crystal; symmetry; method; remark; E_form [eV per atom]
MoVS2Se2; P-6m2; LDA; doubtful: it includes the strain energy of another functional's geometry; -0.84